{"compound": "Pt₃SiGe", "space_group": "Cmcm, No. 63", "method": "RPBE", "remark": "doubtful: it includes the strain energy of another functional's geometry", "alloy formation enthalpy from the Cmcm parent compounds Pt₃Ge₂ and Pt₃Si₂ [meV per atom]": -13.14}